Simulation summary

an extra Zn atom in amorphous Ru70Ta30, relaxed from the largest voids, mean over sites / r2SCAN (remark: this method missed its lab check; a learned potential made the glass; some hops end in hardly any well; other atoms move most in some hops; single hops understate the barrier to diffusion) / barrier of the easiest single hop 1.39 eV
cubic rhodium aluminide [Pm-3m], In diffusion via vacancies, on the Al sublattice, in a pair with one Al vacancy / RPBE on r2SCAN geometries (remark: the same calculation in r2SCAN missed its lab check) / activation energy of diffusion at a fixed vacancy concentration 1.77 eV
an extra Si atom in amorphous W64B20N16, relaxed from the largest voids, mean over sites / PBEsol on r2SCAN geometries (remark: not checked against measurements; a learned potential made the glass) / solution energy (against bulk Si) -0.30 eV
interstitial H near the interface of Si2N2O on Si(001), 4.5 Å into the amorphous Si2N2O from interface 2, bonded to 1 N at charge +1, bonded to 1 N at charge -1 / HSE06 (remark: one site in one model) / net spin moment (charge state 0) 1 μB / intrinsic atomic orbital (IAO) charge of the H atom (charge state 0) -0.03 e / largest Hirshfeld spin of one atom, on H (charge state 0) 0.42 μB
the reaction SiHBr2* → SiHBr* + Br* on Si-terminated HfSi(210) (axes b < c < a) / optB88-vdW//rev-vdW-DF2 (remark: not checked against measurements) / reaction energy (each species adsorbed separately) -0.27 eV
the gas-phase abstraction Co(acac)2 + OH → Co(CH3C(O)CHC(CH2)O)(acac) + H2O, acac: acetylacetonate / PW6B95-D3(BJ)//ωB97X-D3(BJ) (remark: the same calculation in ωB97M-V missed its lab check on activation energies) / activation enthalpy at 298 K (from separated reactants, quintet path) -13.4 kJ/mol
surface obtained by adding 10.2 Cl atoms per nm² to pristine Si(100) with tilted dimers in p(2×2) order, one impact of a neutral 15 eV Ar atom, incidence 0° from the normal, target 0.1 Å from the outermost atom, Cl, straight path 0.10 Å from Cl elevated 1.0 Å above the top and 1.68 Å from Si at the top, T_slab = 0 K, depth counted down from the host's highest atom, negative above / r2SCAN molecular dynamics (remark: one trajectory, not a mean) / kinetic energy of the projectile (at 107.2 fs) 0.01 eV / kinetic energy of the projectile (at 149.2 fs) 0.02 eV / kinetic energy of the projectile (at 233.2 fs) 0.02 eV / kinetic energy of the projectile (at 359.2 fs) 0.02 eV / kinetic energy of the projectile (at 485.2 fs) 0.03 eV / kinetic energy of the projectile (at 569.2 fs) 0.02 eV
monoclinic hafnium(IV) oxide [P21/c], Mg_Hf-Mg_Hf pair, q = -2 / r2SCAN (remark: such values missed their lab check) / initial-state O 1s binding-energy shift from the perfect crystal (one atom 3.0 Å from the defect's centre, the higher in value of 2 sorts there) -0.62 eV / initial-state O 1s binding-energy shift from the perfect crystal (one atom 3.1 Å from the defect's centre, the lower in value of 2 sorts there) -0.85 eV / initial-state O 1s binding-energy shift from the perfect crystal (one atom 3.1 Å from the defect's centre, the higher in value of 2 sorts there) 2.01 eV / initial-state O 1s binding-energy shift from the perfect crystal (one atom 3.2 Å from the defect's centre) -0.77 eV / initial-state O 1s binding-energy shift from the perfect crystal (one atom 3.8 Å from the defect's centre) -0.77 eV / initial-state O 1s binding-energy shift from the perfect crystal (one atom 3.9 Å from the defect's centre) -0.61 eV
magnesium monoxide, Cr_Mg, total spin moment of 2 μB in the +2 charge state and 3 μB in the +1 charge state / HSE06 (remark: such values missed their lab check) / emission width at 0 K (electron capture at charge +2) 0.74 eV
dried amorphous SiO2, with strained, exposed Si and 1.4 free OH per nm², surface O atom (bonded to 2 Si, and to Zr of the adsorbate; 0.6 Å below the adsorbate-free surface's top heavy atom) beside intact adsorbed ZrCp(NMe2)3, coverage 0.69 per nm² / r2SCAN+rVV10 (remark: one small patch, and a learned potential made the glass; the surface is metastable, as it has a lower form; partly dissociated, with a bond stretched by over 18%; at best metastable, as a reacted form is lower) / shortest bond length O-Si 1.69 Å / longest bond length O-Si 1.93 Å / bond length O-Zr (to the adsorbate) 2.07 Å
InGaZnO4 (amorphous, surface OH: 6.9 nm⁻²), band of the bend of OH bonded to Ga and In (the highest in wavenumber of 3 such; one mode per cell) at the reacting site before the step O-H* + O-SiH2(NEt2)* → (O)2SiH2* + HNEt2 (earlier: SiH2(NEt2)2 binds at O-H and loses NEt2 as HNEt2), 1.2 nm² per periodic cell / r2SCAN+rVV10 (remark: one small patch, and a learned potential made the glass) / share of the named motion in the band 65 %
wurtzite GaN co-doped with Be (4.17% of cation sites) and Si (4.17% of cation sites), fully relaxed Ga44Be2Si2N48 supercell, one special quasi-random structure / r2SCAN (remark: not checked against measurements) / longitudinal sound speed along c at open circuit 8.29 km/s
6-layer WSe2 stack with AbA CaC AbA BcB AbA BcB stacking, site letters run upward through the stack, cations lowercase and anions uppercase / optB86b-vdW (remark: not checked against measurements; sensitive to the choice of valence shells) / interlayer binding energy (per interface) 24.84 meV/Å²
monoclinic gallium sesquioxide, Al_Ga-Fe_Ga pair, charge 0, spin 5/2, on the Ga site with 6 O at a mean 2.00 Å and the Ga site with 6 O at a mean 2.00 Å, about C1 symmetry, nucleus: O with 3 Ga at 1.86 to 2.08 Å and 1 Fe at 2.05 Å, 2.05 Å from the atom with the most spin / HSE06 / net p spin on the atom (in its PAW sphere) 0.068 electrons
the second transition state in the aqueous cleavage of the Si-N bond of Si(NH2)2(OH)-N(SiH3)2 (a cluster model of silicon nitride) by two HF, 3 further explicit waters, etchant at 1 mol/L, its parts already together, associative path; at this point: 2 H transfers / B3LYP-D4/C-PCM / Si-N distance (bond to the leaving group) 1.743 Å / magnitude of the imaginary frequency 893 cm-1
hydroxylated hexagonal La2O3(0001) surface at a coverage of 10.0 OH nm⁻², Cl atom (in AlClHO; bonded to Al; accepting an H bond from O) of the adsorbed product of the step O-AlMeCl* + H2O → O-AlCl(OH)* + CH4 (earlier: AlMe2Cl monomer binds at O-H and loses Me as CH4), areal coverage of 0.83 per square nanometer / r2SCAN+rVV10 (remark: one of several forms of this termination; the surface is metastable, as it has a lower form; the product may have lower forms) / bond length Cl-Al 2.20 Å / hydrogen-bond length from H to its acceptor (accepted from O) 2.56 Å / height above the adsorbate-free surface's top heavy atom 2.2 Å